Computed values

## InGaAl2 in Pm
PET-OMat-S (machine-learned potential) results
GH: 9.28 GPa
Hill Young's modulus EH: 26.22 GPa
highest Γ-point phonon frequency of the simulation cell: 264.3 cm^-1

## Hf2CN in P4/mmm
DFT-PBE results
GH: 197.3 GPa
Hill Young's modulus EH: 470.8 GPa
Poisson's ratio (Voigt–Reuss–Hill average): 0.193
polycrystalline longitudinal sound velocity: 6.295 km s⁻¹
polycrystalline shear wave velocity: 3.882 km s⁻¹
Debye temperature from elastic constants: 554.7 K

## ScCu2InO4 in C2/m
MACE-MPA-0 (machine-learned potential) results
GH: 34.55 GPa
Hill Young's modulus EH: 94.46 GPa
Poisson's ratio (Voigt–Reuss–Hill average): 0.367
polycrystalline longitudinal sound velocity: 5.574 km s⁻¹
polycrystalline shear wave velocity: 2.554 km s⁻¹
Debye temperature from elastic constants: 357.7 K

## WMoO6 in Pm
rVV10 results
GH: 48.62 GPa
Hill Young's modulus EH: 116.8 GPa